Computed values

RPBE//r2SCAN+rVV10 predicts that the reaction SiCl3* + H* → SiCl2* + HCl(g) (elimination from an adsorbed fragment; the group's Cl leaves with the other site's H, and its Si atom bonds to that site) at two neighbouring rebonded atoms at a step's foot (Si-SiCl3 and Si-H) on otherwise H-covered Si(001)-2×1 with rebonded SB steps (4.73 nm² cell) (remark: not checked against measurements) has a reaction energy ΔEr to the isolated products of 1.55 eV.